When orthorhombic ScBC (space group No. 71) is calculated with DFT (r2SCAN), the shortest C–C bond length is 1.59 Å, the minimum B–C interatomic distance is 1.68 Å and the minimum Sc–B interatomic distance is 2.47 Å.